* NiAs-type PtSn (10-10) in No. 194, t_film = 14.3 Å: DFT-PBEsol specific surface energy 1.10 J/m²
* C54-TiSi2 (001), t_film = 4.3 Å: DFT (LDA) (remark: doubtful: it includes the strain energy of another functional's geometry) specific surface energy 2.12 J/m²